Cu(100) surface carrying 15.8 adsorbed bromine atoms per nm², with no termination before adsorption, 1.01 nm² slab cell by r2SCAN+rVV10 (remark: a rebuilt layer, which a real surface needn't reach; from a provisional projection) → mean Br-Cu ICOHP (added Br bonded to 3 Cu) -1.50 eV, mean Br-Cu bond order ICOBI (added Br bonded to 3 Cu) 0.22
elementary step Al(C2H5)3* → Al(C2H5)2* + C2H5* over the Al termination of θ-CuAl2(001) in the presence of 2.2 preadsorbed acac ligands per nm², 1.83 nm² cell, acac: acetylacetonate by optB88-vdW//rev-vdW-DF2 (remark: the same calculation in rev-vdW-DF2 missed its lab check on clean surfaces' barriers; the layer has a lower arrangement that the search missed; the surface itself rearranges; the layer rearranges into a higher form than its reference, and a lower one may exist; only an estimate, as no saddle converged; it binds differently on the clean surface; the clean surface's cell may differ in width) → energy of the transition state less that on the clean surface, both relative to the gas 0.44 eV
gas-phase reaction [InMe2(NH2)]2 → 2 InMe2(NH2) by PBE0-D3(BJ) (remark: not checked against measurements) → dissociation enthalpy at 298 K 202.5 kJ/mol, reaction entropy at 298 K and 1 bar 222 J/(mol K)
gas-phase ion-pair formation e⁻ + BH(NMe3) → B(NMe3)⁺ + H⁻ + e⁻ by PBE0-D3(BJ)//ωB97X-D3(BJ) (remark: not checked against measurements; a ground state's spin is unsure) → thermochemical threshold energy at 0 K 8.22 eV
the reaction cyclo[C(CH3)CH2CH2CHCH]* → MeCpH* + H* on Rh(211), MeCpH: 1-methylcyclopentadiene by rev-vdW-DF2 (remark: this method missed its lab check) → activation barrier from the adsorbed reactant 0.18 eV
H-passivated Si0.5Ge0.5(100)-2×1 surface with one H atom per dimer atom, band of the bend of GeH bonded to Ge and two Si (2 modes per cell) at the reacting site after the step Si-H* + Hf(NMe2)4 → Si-Hf(NMe2)3* + HNMe2, 1.2 nm² per periodic cell by PBEsol (remark: not checked against measurements; one random arrangement of the alloy; the product may have lower forms; rough, from few k-points) → infrared intensity (per cell, summed over both in-plane directions) 580 km/mol
dipolar dissociation (DD) of an isolated InCl2(OSiH3) molecule by electron impact to give InCl2⁻ and isomerized SiH3O⁺ by CCSD(T)//ωB97X-D3(BJ) (remark: not checked against measurements) → thermochemical threshold energy at 0 K 6.59 eV
clean TiN(100) surface, reaction hexyne → C6H10* (in which its C bonds to the surface's N; hexyne = 3-hexyne), in-plane cell area 1.16 nm² by r2SCAN+rVV10 → Bader charge of the reacting N atom at the transition state -1.57 e
planar-constrained hexagonal h-AlN with 8.33% of the cations replaced by Sc, lattice-matched in plane to wurtzite (0001), biaxially strained by -2%, one SQS supercell (Al44Sc4N48) by LDA (remark: not checked against measurements) → lattice constant a 3.063 Å, lattice constant c 4.463 Å
bare RuAl(110), surface Al atom (bonded to 6 Ru and 4 Al, and to Cl of the adsorbate; level with the adsorbate-free surface's top heavy atom) beside reacted SiH2Cl2 (split into ClSi (on Ru), 2 × H (on Ru) and Cl (on Al and Ru)), coverage 1.00 per nm² by r2SCAN ΔSCF on r2SCAN+rVV10 geometries (remark: its lab check passed, but had no case like this; its calibration, in a metal, may not carry over; other products may be lower) → core-level Al 2p3/2 binding energy (from the Fermi level, calibrated to one measured line) 72.64 eV
gas-phase ligand exchange Pt(acac)2 + AlCl3 → Pt(acac)Cl + Al(acac)Cl2, acac: acetylacetonate by ωB97M-V//ωB97X-D3(BJ) (remark: not checked against measurements) → reaction enthalpy at 298 K -30.6 kJ/mol, Gibbs energy of reaction at 100 °C and 1 bar -49.6 kJ/mol, Gibbs energy of reaction at 200 °C and 1 bar -54.6 kJ/mol, Gibbs energy of reaction at 300 °C and 1 bar -59.5 kJ/mol, Gibbs energy of reaction at 400 °C and 1 bar -64.4 kJ/mol
amorphous Si3N4 with 4.3 NH2 and 4.3 NH per nm², reaction N-H* + GeCl4 → N-GeCl3* + HCl, 1.16 nm² cell by rev-vdW-DF2//r2SCAN+rVV10 (remark: r2SCAN+rVV10 missed its lab check on barriers; includes a surface proton's move; its edge-sharing tetrahedra may be unusually reactive; one patch of a glass that a learned potential made; the slab has a lower form) → activation barrier (from the adsorbed state) 0.75 eV